Computed values

formula, case, theory, remark, result
a shorted capacitor of polar (Pca21) Hf0.5Zr0.5O2 (001) between Ti-ended TiB2(0001) electrodes, "8 cation planes thick, ordered alloy, AlB2-type TiB2 strained to fit the film, abrupt single-domain model, polarization counted from cubic fluorite", r²SCAN+rVV10, "not checked against measurements; a band edge is near the Fermi level in r2SCAN+rVV10, so carriers may spill into the film", "E⊥ in the film (normal to the film plane, negative if opposing P) -3.4 MV/cm"
rutile tin(IV) oxide, phosphorus interstitial defect, DD-RSH-CAM, a lower state may be missing; a further charge may be stable; this method missed its lab check, most positive stable charge state 5 e; lowest stable charge state q 0.00 e